First-principles data

With r2SCAN meta-GGA, we obtain for SrPd2As2 in I4/mmm a formation enthalpy of -0.85 eV atom⁻¹.

Calculations on Rb2Hf2O5 in P4/mmm with DFT (PBE) yield a formation enthalpy of -2.77 eV atom⁻¹.

Calculations on As1 Ca3 O8 P1 in R3m with SevenNet-0 (machine-learned potential) yield a formation enthalpy of -2.57 eV atom⁻¹.

Calculations on Al4 O5 in Cmcm with DFT (PBE) yield a formation enthalpy of -2.42 eV atom⁻¹.

Calculations on Ge2 Pd1 Ti1 in Pmn21 with AM05 yield a formation enthalpy of -0.46 eV atom⁻¹.

With DFT (PBE), we obtain for Ni1 Si3 Zr3 in C2/m a formation enthalpy of -0.94 eV atom⁻¹.

Calculations on ordered AuCl0.5I0.5 in Amm2 with r2SCAN meta-GGA (remark: doubtful: it includes the strain energy of another functional's geometry) yield a formation enthalpy of 0.05 eV atom⁻¹.

With r2SCAN meta-GGA, we obtain for PbSrTi2O6 in P4mm (remark: doubtful: it includes the strain energy of another functional's geometry) a formation enthalpy of -2.97 eV atom⁻¹.

Calculations on zirconium silicate in Imm2 with DFT (PBE) yield a formation enthalpy of -2.95 eV atom⁻¹. In the lab, ZrSiO4 (zircon, I41/amd) shows a formation enthalpy of -2033.4 kJ/mol (298 K).

Calculations on an isolated sheet of S4 Ti1 V1 with PET-OMat-S (machine-learned potential) yield a formation enthalpy of -1.06 eV atom⁻¹.

Calculations on Ba2 F12 Ta1 Y1 in C222 with DFT (PBEsol) yield a formation enthalpy of -3.74 eV atom⁻¹.

Calculations on H4 In1 Na1 in R-3m with rev-vdW-DF2 yield a formation enthalpy of 0.24 eV atom⁻¹.

Calculations on ordered Sn0.5Si0.5HfO4 in Pm with WC yield a formation enthalpy of -2.95 eV atom⁻¹.

With revPBE, we obtain for ordered Ga0.4Al0.6P0.4As0.6 in R3m a formation enthalpy of -0.48 eV atom⁻¹.

With r2SCAN meta-GGA, we obtain for 4H-SiC in P63mc (started as P63mc (form 1)) a formation enthalpy of -0.36 eV atom⁻¹. When it is measured, the formation enthalpy is -66.6 kJ/mol, or -0.345 eV/atom (4H).

Calculations on Co1 Fe1 Pt2 in P4/mmm with r2SCAN meta-GGA (remark: doubtful: it includes the strain energy of another functional's geometry) yield a formation enthalpy of -0.24 eV atom⁻¹.

With LAK, we obtain for Se8 Ti1 V1 W2 in Cmm2 (remark: doubtful: it includes the strain energy of another functional's geometry) a formation enthalpy of -0.41 eV atom⁻¹.

With MACE-MPA-0 (machine-learned potential), we obtain for ordered Cd0.5Hg0.5Te in Cm (Cm order with 56% unlike pairs) a formation enthalpy of -0.34 eV atom⁻¹.

With PET-OMat-S (machine-learned potential), we obtain for Ga3Al3P4As2 in Pmm2 a formation enthalpy of -0.48 eV atom⁻¹.

With DFT (PBE), we obtain for C1 Cr1 Ti1 in R3m a formation enthalpy of -0.38 eV atom⁻¹.

Calculations on F5 Rb1 V1 in Pmc21 with PBE+U yield a formation enthalpy of -3.17 eV atom⁻¹.

With r2SCAN meta-GGA, we obtain for Pr3CdC in Pm-3m a formation enthalpy of -0.33 eV atom⁻¹.

Calculations on Cr7 Ta6 in R-3m with DFT (PBE) yield a formation enthalpy of -0.08 eV atom⁻¹.

With DFT (PBEsol), we obtain for B1 C1 Fe1 in P-6m2 (remark: doubtful: it includes the strain energy of another functional's geometry) a formation enthalpy of 0.18 eV atom⁻¹.